Within r2SCAN meta-GGA, SrRh6As4 [P-6m2] (remark: metallic, and in good metals electrons carry most of the heat) is found to have an electronic thermal conductivity by Wiedemann Franz at 300 K of 13 W/(m K), a bulk over shear modulus of 2.71, a longitudinal sound speed of 5.29 km/s, a transverse sound speed of 2.63 km/s, a mean sound speed of 2.95 km/s, a Debye temperature of 350 K and a minimum lattice thermal conductivity of 0.93 W/(m K).

Within r2SCAN meta-GGA, LaPd₄CuIn₂ [R3̄m] is found to have a permittivity at 633 nm (ε1) of -6.9 and a permittivity at 633 nm (ε2) of 10.

Within r2SCAN meta-GGA, BaCaTi₂O₆ [Amm2] is found to have a bulk modulus of 101 GPa.

Within r2SCAN meta-GGA, Ti₆VTe₂ [P6̄2m] is found to have a mean Bader charge (Ti) of 0.84 e, a mean Bader charge (V) of -1.66 e and a mean Bader charge (Te) of -1.69 e.

EuC2 [C2/c] was studied in r2SCAN meta-GGA, where its shear modulus equals 28.9 GPa, its Young's modulus equals 73.2 GPa, its Poisson ratio equals 0.27, its density equals 5.76 g/cm³, its hydrostatic bulk modulus equals 51.7 GPa and its universal anisotropy index equals 3.5.

Within r2SCAN meta-GGA, ZrSiAs [Pnma] is found to have a band centre from the Fermi level (filled shells, As 4p) of -3.20 eV.

VSb2F8 [C2/c] was studied in r2SCAN+U, where its electron effective mass equals 1.40 electron masses.

Within r2SCAN meta-GGA, GdNiAl [P6̄2m] is found to have a colour CIELAB (L*) of 79, a colour CIELAB (a*) of -1, a colour CIELAB (b*) of 2 and a colour CIELAB (C*) of 2.

BaAuIn₂Sn [Imm2] was studied in r2SCAN meta-GGA, where its plasma frequency equals 4.51 eV, its rms Fermi velocity equals 7.53 ×10⁵ m/s, its resistivity times mean free path equals 19.2 ×10⁻¹⁶ Ω m², its lowest plasma frequency equals 3.44 eV, its highest plasma frequency equals 5.08 eV and its resistivity times mean free path along best axis equals 14.8 ×10⁻¹⁶ Ω m².

Y₂Rh₅Ge₂Bi [P4/mbm] was studied in r2SCAN meta-GGA, where its permittivity at 633 nm (ε1) equals 2.7 and its permittivity at 633 nm (ε2) equals 15.

Sr2Ir3ZnGa4 [P-4m2] was studied in r2SCAN meta-GGA, where its nearest neighbours (Ir–Ga) equals 2.53 Å, its nearest neighbours (Zn–Ga) equals 2.54 Å and its nearest neighbours (Sr–Ir) equals 3.27 Å.

V₄AlSn [P4/mmm] was studied in r2SCAN meta-GGA, where its nearest neighbours (V–V) equals 2.60 Å, its nearest neighbours (V–Al) equals 2.72 Å and its nearest neighbours (V–Sn) equals 2.83 Å.